DFT results

defect complex of an oxygen vacancy and an added hydrogen atom near the a-SiO2/a-InGaZnO4 heterointerface (model 2), in the amorphous InGaZnO4, 2.3 Å away from interface 1 by DFT (r2SCAN) (remark: one site in one model; shallow levels aren't counted; the passivant doesn't stay bonded at the defect; a nearby site is lower; a lower state of another sort isn't counted; includes a wider rearrangement of the stack) => lowest-formation-energy charge state across the whole amorphous InGaZnO4 band gap 3 e